DFT results

[DFT (r2SCAN)] FrAuH3 in No. 139: V_zz at the Fr nucleus = 1.82 ×10²¹ V/m², EFG asymmetry parameter η at the Fr site = 0.00
[DFT (r2SCAN)] NiAgSb4 in P21/c: V_zz at the Ni nucleus = -1.86 ×10²¹ V/m², EFG asymmetry parameter η at the Ni site = 0.40, absolute value of the nuclear quadrupole coupling constant of nickel = 7.28 MHz, frequency of the uppermost Ni NQR line = 3.73 MHz, V_zz at the Ag nucleus = 1.63 ×10²¹ V/m², EFG asymmetry parameter η at the Ag site = 0.27
[DFT (r2SCAN)] RbKGa3 in No. 139: V_zz at the Rb nucleus = 2.20 ×10²¹ V/m², EFG asymmetry parameter η at the Rb site = 0.00, absolute value of the nuclear quadrupole coupling constant of rubidium = 7.11 MHz, frequency of the uppermost Rb NQR line = 3.55 MHz, V_zz at the K nucleus = 0.125 ×10²¹ V/m², EFG asymmetry parameter η at the K site = 0.00
[r²SCAN+rVV10] Mg3MnSe4 in No. 31: V_zz at the Mn nucleus = 0.118 ×10²¹ V/m², EFG asymmetry parameter η at the Mn site = 0.49, absolute value of the nuclear quadrupole coupling constant of manganese = 0.940 MHz, frequency of the uppermost Mn NQR line = 0.270 MHz
[DFT (r2SCAN)] Ni2IrZnB in No. 123: V_zz at the Ni nucleus = 3.37 ×10²¹ V/m², EFG asymmetry parameter η at the Ni site = 0.71, absolute value of the nuclear quadrupole coupling constant of nickel = 13.2 MHz, frequency of the uppermost Ni NQR line = 7.14 MHz, V_zz at the Zn nucleus = 4.14 ×10²¹ V/m², EFG asymmetry parameter η at the Zn site = 0.00
[DFT (r2SCAN)] Ni2Rh2Ir in No. 166: V_zz at the Ni nucleus = 1.11 ×10²¹ V/m², EFG asymmetry parameter η at the Ni site = 0.00, absolute value of the nuclear quadrupole coupling constant of nickel = 4.35 MHz, frequency of the uppermost Ni NQR line = 2.17 MHz, V_zz at the Rh nucleus = -1.61 ×10²¹ V/m², EFG asymmetry parameter η at the Rh site = 0.00
[r²SCAN+rVV10] CsErS2 in No. 166: V_zz at the Cs nucleus = -18.8 ×10²¹ V/m², EFG asymmetry parameter η at the Cs site = 0.00, absolute value of the nuclear quadrupole coupling constant of cesium = 1.56 MHz, frequency of the uppermost Cs NQR line = 0.335 MHz, V_zz at the S nucleus = -0.33 ×10²¹ V/m², EFG asymmetry parameter η at the S site = 0.00
[DFT (r2SCAN)] Sr2YAu4Ga3 in No. 115: V_zz at the Sr nucleus = 2.26 ×10²¹ V/m², EFG asymmetry parameter η at the Sr site = 0.51, absolute value of the nuclear quadrupole coupling constant of strontium = 16.7 MHz, frequency of the uppermost Sr NQR line = 2.72 MHz, V_zz at the Y nucleus = 6.27 ×10²¹ V/m², EFG asymmetry parameter η at the Y site = 0.00
[DFT (r2SCAN)] ScAuZn11 in No. 12: V_zz at the Sc nucleus = -0.51 ×10²¹ V/m², EFG asymmetry parameter η at the Sc site = 0.71, absolute value of the nuclear quadrupole coupling constant of scandium = 2.71 MHz, frequency of the uppermost Sc NQR line = 0.549 MHz
[r²SCAN+rVV10] BaAgN in No. 12: V_zz at the Ag nucleus = 11.3 ×10²¹ V/m², EFG asymmetry parameter η at the Ag site = 0.10, V_zz at the Ba nucleus = -10.3 ×10²¹ V/m², EFG asymmetry parameter η at the Ba site = 0.52, absolute value of the nuclear quadrupole coupling constant of barium = 58.8 MHz, frequency of the uppermost Ba NQR line = 30.7 MHz
[r²SCAN+rVV10] C16H22Br6F2N2Sn in No. 2: V_zz at the F nucleus = 27.4 ×10²¹ V/m², EFG asymmetry parameter η at the F site = 0.19
[DFT (r2SCAN)] La2Rh3Ga5 in Ibam: V_zz at the La nucleus = 4.07 ×10²¹ V/m², EFG asymmetry parameter η at the La site = 0.46, absolute value of the nuclear quadrupole coupling constant of lanthanum = 20.3 MHz, frequency of the uppermost La NQR line = 4.24 MHz
[DFT (r2SCAN)] marcasite-type RuTe2 in Pnnm: V_zz at the Ru nucleus = -4.13 ×10²¹ V/m², EFG asymmetry parameter η at the Ru site = 0.60, absolute value of the nuclear quadrupole coupling constant of ruthenium = 46.0 MHz, frequency of the uppermost Ru NQR line = 13.0 MHz, V_zz at the Te nucleus = 34.1 ×10²¹ V/m², EFG asymmetry parameter η at the Te site = 0.38
[r²SCAN+U] CdCo(AsO4)(OH) in Pnma: V_zz at the H nucleus = 3.43 ×10²¹ V/m², EFG asymmetry parameter η at the H site = 0.01, absolute value of the nuclear quadrupole coupling constant of hydrogen = 0.237 MHz, frequency of the uppermost H NQR line = 0.178 MHz, V_zz at the As nucleus = 4.04 ×10²¹ V/m², EFG asymmetry parameter η at the As site = 0.47
[r²SCAN+U] Ba2FeTeO6 in No. 139: V_zz at the Te nucleus = 6.11 ×10²¹ V/m², EFG asymmetry parameter η at the Te site = 0.00
[DFT (r2SCAN)] Cu3GeSe2S2 in C2: V_zz at the S nucleus = 12.0 ×10²¹ V/m², EFG asymmetry parameter η at the S site = 0.08, absolute value of the nuclear quadrupole coupling constant of sulfur = 20.2 MHz, frequency of the uppermost S NQR line = 10.1 MHz
[DFT (r2SCAN)] Cu2Si in No. 141: V_zz at the Si nucleus = -0.32 ×10²¹ V/m², EFG asymmetry parameter η at the Si site = 0.74
[r²SCAN+rVV10] hafnium(IV) chloride in No. 13: V_zz at the Hf nucleus = -9.47 ×10²¹ V/m², EFG asymmetry parameter η at the Hf site = 0.36, absolute value of the nuclear quadrupole coupling constant of hafnium = 771 MHz, frequency of the uppermost Hf NQR line = 163 MHz
[r²SCAN+rVV10] Tl2SiS3 in No. 12: V_zz at the Si nucleus = -2.45 ×10²¹ V/m², EFG asymmetry parameter η at the Si site = 0.98
[r²SCAN+U+rVV10] Fe2HCl6 in P-1: V_zz at the H nucleus = 1.85 ×10²¹ V/m², EFG asymmetry parameter η at the H site = 0.05, absolute value of the nuclear quadrupole coupling constant of hydrogen = 0.128 MHz, frequency of the uppermost H NQR line = 0.098 MHz
[r²SCAN+rVV10] C11H14BrNO2 in P-1: V_zz at the N nucleus = -7.13 ×10²¹ V/m², EFG asymmetry parameter η at the N site = 0.26, absolute value of the nuclear quadrupole coupling constant of nitrogen = 3.52 MHz, frequency of the uppermost N NQR line = 2.87 MHz, V_zz at the Br nucleus = 73.2 ×10²¹ V/m², EFG asymmetry parameter η at the Br site = 0.09
[r²SCAN+rVV10] Rb2PbMgBr6 in No. 14: V_zz at the Rb nucleus = -1.47 ×10²¹ V/m², EFG asymmetry parameter η at the Rb site = 0.54, absolute value of the nuclear quadrupole coupling constant of rubidium = 4.74 MHz, frequency of the uppermost Rb NQR line = 2.48 MHz, V_zz at the Pb nucleus = 1.92 ×10²¹ V/m², EFG asymmetry parameter η at the Pb site = 0.89
[r²SCAN+rVV10] K2SnSbH in No. 11: V_zz at the Sn nucleus = -16.3 ×10²¹ V/m², EFG asymmetry parameter η at the Sn site = 0.09, V_zz at the Sb nucleus = -33.4 ×10²¹ V/m², EFG asymmetry parameter η at the Sb site = 0.40, absolute value of the nuclear quadrupole coupling constant of antimony = 439 MHz, frequency of the uppermost Sb NQR line = 128 MHz
[DFT (r2SCAN)] HfRhGa2 in No. 63: V_zz at the Ga nucleus = 4.27 ×10²¹ V/m², EFG asymmetry parameter η at the Ga site = 0.16, absolute value of the nuclear quadrupole coupling constant of gallium = 17.7 MHz, frequency of the uppermost Ga NQR line = 8.87 MHz
[DFT (r2SCAN)] Zr2TeSe2 in No. 15: V_zz at the Zr nucleus = -2.26 ×10²¹ V/m², EFG asymmetry parameter η at the Zr site = 0.75, absolute value of the nuclear quadrupole coupling constant of zirconium = 9.60 MHz, frequency of the uppermost Zr NQR line = 2.65 MHz, V_zz at the Te nucleus = 5.40 ×10²¹ V/m², EFG asymmetry parameter η at the Te site = 0.28
[DFT (r2SCAN)] Sr2AgCuSe2F2 in P-4m2: V_zz at the Ag nucleus = -1.12 ×10²¹ V/m², EFG asymmetry parameter η at the Ag site = 0.00, V_zz at the Sr nucleus = 2.06 ×10²¹ V/m², EFG asymmetry parameter η at the Sr site = 0.03, absolute value of the nuclear quadrupole coupling constant of strontium = 15.2 MHz, frequency of the uppermost Sr NQR line = 2.54 MHz
[DFT (r2SCAN)] Ca3Rh2 in No. 148: V_zz at the Rh nucleus = -1.83 ×10²¹ V/m², EFG asymmetry parameter η at the Rh site = 0.95
[DFT (r2SCAN)] Sr5Ga2 in No. 72: V_zz at the Ga nucleus = 0.22 ×10²¹ V/m², EFG asymmetry parameter η at the Ga site = 1, absolute value of the nuclear quadrupole coupling constant of gallium = 0.913 MHz, frequency of the uppermost Ga NQR line = 0.527 MHz
[r²SCAN+rVV10] SnVTe4 in No. 12: V_zz at the Sn nucleus = -0.87 ×10²¹ V/m², EFG asymmetry parameter η at the Sn site = 0.86, V_zz at the V nucleus = 6.04 ×10²¹ V/m², EFG asymmetry parameter η at the V site = 0.77, absolute value of the nuclear quadrupole coupling constant of vanadium = 7.59 MHz, frequency of the uppermost V NQR line = 1.52 MHz
[DFT (r2SCAN)] Fe2Co in I4/mmm: V_zz at the Fe nucleus = 0.31 ×10²¹ V/m², EFG asymmetry parameter η at the Fe site = 0.00, V_zz at the Co nucleus = 0.03 ×10²¹ V/m²
[DFT (r2SCAN)] Pd2AgAu in No. 123: V_zz at the Pd nucleus = -2.35 ×10²¹ V/m², EFG asymmetry parameter η at the Pd site = 0.78, absolute value of the nuclear quadrupole coupling constant of palladium = 37.5 MHz, frequency of the uppermost Pd NQR line = 10.3 MHz, V_zz at the Ag nucleus = 0.58 ×10²¹ V/m², EFG asymmetry parameter η at the Ag site = 0.00
[r²SCAN+rVV10] K3Na2AuP2 in P63/mmc: V_zz at the Na nucleus = 1.79 ×10²¹ V/m², EFG asymmetry parameter η at the Na site = 0.00, absolute value of the nuclear quadrupole coupling constant of sodium = 4.50 MHz, frequency of the uppermost Na NQR line = 2.25 MHz, V_zz at the P nucleus = 1.81 ×10²¹ V/m², EFG asymmetry parameter η at the P site = 0.00